{"compound": "a-SiO₂ with 4.1 surface OH sites per nm²", "system": "band of the umbrella of CH3 bonded to N (2 modes per cell) at the reacting site after the step O-H* + O-Hf(C5H5)(NMe2)2* → (O)2Hf(C5H5)(NMe2)* + HNMe2 (earlier: HfCp(NMe2)3 binds at O-H and loses NMe2 as HNMe2), slab model with a cell area of 1.5 nm²", "method": "PBEsol", "remark": "not checked against measurements; one small patch, and a learned potential made the glass; the product may have lower forms; rough, from few k-points", "total in-plane IR intensity per cell (both components added) [km/mol]": 3.1}
{"compound": "otherwise H-passivated Si(001)-(2×1) surface", "system": "band of the Ge-Cl stretch of Cl bonded to Ge (one mode per cell) at the reacting site before the step Cl* + H* → HCl(g) (with one atom from each of two neighbouring top atoms that aren't dimerised (GeH-Cl and GeH-H); each site atom also has an outer H), slab model with a cell area of 2.4 nm²", "method": "rev-vdW-DF2", "remark": "not checked against measurements", "IR band intensity per simulation cell (electric field along the surface normal) [km/mol]": 16}